Computed values

* AlH(CH3) adsorbed on Al-terminated θ-CuAl2(001) precovered with 1.1 iPr-amd per nm², 1.83 nm² cell, iPr-amd: N,N'-diisopropylacetamidinate: rev-vdW-DF2 d_min(Al–Cu), adsorbate Al to surface Cu 2.46 Å, minimum Al-Al bond length between adsorbate and surface 2.68 Å, d_min(H–Al), adsorbate H to surface Al 1.76 Å, r(Al–C) within the adsorbate 1.99 Å, r(C–H) within the adsorbate 1.10 Å, r(Al–H) within the adsorbate 1.76 Å